First-principles data

With r²SCAN+rVV10//rev-vdW-DF2, we obtain for the reaction Ti(N(CH3)2)2Cl2* → Ti(CH3NCH2)(N(CH3)2)Cl2* + H* on Si/Ti-terminated Ti5Si3(0001) (remark: this method puts whole depositions too far uphill; run without spin, with rev-vdW-DF2's change with spin added; the program warned about an electronic state) a reaction energy (each species adsorbed separately) of -1.22 eV.
Calculations on decomposition of adsorbed CCCHCC to adsorbed CCHCC and adsorbed atomic carbon on Al/Ru-terminated RuAl(110) with r²SCAN+rVV10//rev-vdW-DF2 (remark: not checked against measurements; the slab's lower magnetic state isn't used) yield a reaction energy (each species adsorbed separately) of -0.29 eV.